Calculated properties

SiH4 adsorbed on Si-terminated CoSi2(111) precovered with 3.4 acac per nm², 1.49 nm² cell, acac: acetylacetonate; rev-vdW-DF2 (remark: this method missed its lab check on clean surfaces; the surface itself rearranges; the layer rearranges into a lower form than its reference; the layer has a lower arrangement that the search missed); binding energy to the surface (negative if bound) -0.20 eV
Si2H6(ads) on Si-terminated t-WSi2(112) with preadsorbed Si (14.5 nm⁻²), in-plane cell area 1.24 nm²; RPBE//rev-vdW-DF2 (remark: the same calculation in rev-vdW-DF2 missed its lab check on clean surfaces; the surface itself rearranges; the layer rearranges into a lower form than its reference; an adsorbed state may be short-lived; the search may have missed a lower arrangement of the layer); binding energy to the surface (negative if bound) 0.02 eV; change in adsorption energy relative to the clean surface (positive = weaker binding) -0.18 eV
CF3CHO on N-precovered Ir(111) (3.9 N/nm²), in-plane cell area 1.03 nm²; r2SCAN+rVV10//rev-vdW-DF2 (remark: the same calculation in rev-vdW-DF2 missed its lab check on clean surfaces); binding energy to the surface (negative if bound) -1.10 eV; change in adsorption energy relative to the clean surface (positive = weaker binding) 0.39 eV
Al(CH3CH(CH2)CH3)Cl2 adsorbed on Al-terminated NiAl(100); rev-vdW-DF2 (remark: this method missed its lab check); binding energy to the surface (negative if bound) -2.71 eV; formation energy w.r.t. Al(s) + CH4(g) + HCl(g) + H2(g) -2.32 eV
CH2CHNCH2 adsorbed on Al-terminated Ni2Al3(10-11); optB88-vdW//rev-vdW-DF2 (remark: the same calculation in rev-vdW-DF2 missed its lab check); binding energy to the surface (negative if bound) -3.30 eV; formation energy relative to CH4(g), NH3(g) and H2(g) 1.63 eV
AlMe2(OiPr) adsorbed on bare wurtzite ZnO(10-10), associative (non-dissociative) adsorption at 0.75 nm⁻²; RPBE-D3//r2SCAN+rVV10 (remark: not checked against measurements; counts from the monomer, though the vapour can be largely dimers); ΔE_ads (negative means binding) -3.01 eV
acetic acid adsorbed on fluorinated monoclinic ZrO2(001), with 7.5 bridging F per nm², coverage 0.93 per nm², intact; rev-vdW-DF2//r2SCAN+rVV10 (remark: not checked against measurements); ΔE_ads (negative means binding) -1.39 eV
hexafluoroacetylacetone (enol) adsorbed on Ge(100)-(2×1), with one OH and one H on each dimer, and every OH on the same side of the row, associative (non-dissociative) adsorption at 0.78 nm⁻²; rev-vdW-DF2//r2SCAN+rVV10 (remark: not checked against measurements; at best metastable, as a reacted form is lower in r2SCAN+rVV10); ΔE_ads (negative means binding) -0.61 eV
thiophene adsorbed on Si(111), with one H on each top Si atom, coverage 0.87 per nm², intact; r2SCAN+rVV10 (remark: not checked against measurements); ΔE_ads (negative means binding) -0.30 eV
CH3CH(CH3)CH(CH3)CH3/RuAl(110) with mixed Al/Ru termination; optB88-vdW//rev-vdW-DF2 (remark: the same calculation in rev-vdW-DF2 missed its lab check); binding energy to the surface (negative if bound) -0.87 eV; E_f (vs. CH4(g), H2(g)) 2.31 eV
EtOH adsorbed on 4H-SiC(000-1), with one H on each top C atom, associative (non-dissociative) adsorption at 1.02 nm⁻²; r2SCAN+rVV10 (remark: not checked against measurements); ΔE_ads (negative means binding) -0.28 eV
Mo(CO)6 on clean Al(111), associative (non-dissociative) adsorption at 0.91 nm⁻²; r2SCAN+rVV10 (remark: this method missed its lab check; at best metastable, as a reacted form is lower in r2SCAN+rVV10); ΔE_ads (negative means binding) -0.36 eV
HfCp(NMe2)3 adsorbed on α-cristobalite SiO2(101) with 4.9 F per nm², coverage 0.61 per nm², intact; ωB97M-V//r2SCAN+rVV10 (remark: not checked against measurements); ΔE_ads (negative means binding) -0.69 eV
MeCpH adsorbed on Hf/N-terminated HfN(100), MeCpH: 1-methylcyclopentadiene; optB88-vdW//rev-vdW-DF2 (remark: the same calculation in rev-vdW-DF2 missed its lab check); binding energy to the surface (negative if bound) -1.88 eV; E_f (vs. CH4(g), H2(g)) 4.57 eV
SiCl4 on Si-terminated TaSi2(10-12) with a preadsorbed CH3O density of 6.5 × 10¹⁴ cm⁻², in-plane cell area 1.53 nm²; optB88-vdW//rev-vdW-DF2 (remark: the same calculation in rev-vdW-DF2 missed its lab check on clean surfaces); binding energy to the surface (negative if bound) -0.44 eV; change in adsorption energy relative to the clean surface (positive = weaker binding) 0.08 eV
CoCp(CO)2 adsorbed on a free monolayer of MoS2, with one top S in 16 missing, coverage 0.72 per nm², intact; ωB97M-V//r2SCAN+rVV10 (remark: not checked against measurements; at best metastable, as a reacted form is lower in r2SCAN+rVV10); ΔE_ads (negative means binding) -0.68 eV
H2O* on PhEt-covered Ru(10-15) (1.8 PhEt nm⁻²), 1.69 nm² cell, PhEt: ethylbenzene; rev-vdW-DF2 (remark: this method missed its lab check on clean surfaces); binding energy to the surface (negative if bound) -0.60 eV
HNMe2 adsorbed on bare diamond(100), with symmetric dimers (2×1), associative (non-dissociative) adsorption at 0.99 nm⁻²; rev-vdW-DF2//r2SCAN+rVV10 (remark: the same calculation in r2SCAN+rVV10 missed its lab check; electrons probably enter the slab's conduction band, so it's sensitive to the cell and method); ΔE_ads (negative means binding) -0.95 eV
CH4 on β-Si3N4(0001) with 6.0 H atoms bonded to surface Si and 6.0 NH groups per nm², associative (non-dissociative) adsorption at 0.67 nm⁻²; rev-vdW-DF2//r2SCAN+rVV10 (remark: not checked against measurements); ΔE_ads (negative means binding) -0.15 eV
HNMe2 adsorbed on hydroxylated α-Al2O3(1-102), with 4.1 terminal OH and 4.1 bridging OH per nm², associative (non-dissociative) adsorption at 0.82 nm⁻²; RPBE-D3//r2SCAN+rVV10 (remark: not checked against measurements); ΔE_ads (negative means binding) -1.44 eV
Si2Cl6 adsorbed on Ni/Si-terminated NiSi(111) precovered with 1.3 iPr-amd per nm², 1.54 nm² cell, iPr-amd: N,N'-diisopropylacetamidinate; RPBE//rev-vdW-DF2 (remark: the same calculation in rev-vdW-DF2 missed its lab check on clean surfaces); binding energy to the surface (negative if bound) 0.29 eV
CH3 on Al-terminated Al3Ti(110) with a preadsorbed CH3CH(CH3)O density of 3.6 × 10¹⁴ cm⁻², in-plane cell area 1.4 nm²; r2SCAN+rVV10//rev-vdW-DF2 (remark: the same calculation in rev-vdW-DF2 missed its lab check on clean surfaces); binding energy to the surface (negative if bound) -1.78 eV; change in adsorption energy relative to the clean surface (positive = weaker binding) -0.02 eV
NO adsorbed on Rh(111) precovered with 3.0 CH2CHCH2 per nm², 1.01 nm² cell; rev-vdW-DF2 (remark: this method missed its lab check on clean surfaces); binding energy to the surface (negative if bound) -2.76 eV; change in adsorption energy relative to the clean surface (positive = weaker binding) -0.08 eV
SiMe4 adsorbed on GaN(0001), with NH2 on three in four of the top Ga atoms and NH3 on the rest, associative (non-dissociative) adsorption at 0.95 nm⁻²; rev-vdW-DF2//r2SCAN+rVV10 (remark: not checked against measurements; the slab has an unscreened polarization field); ΔE_ads (negative means binding) -0.31 eV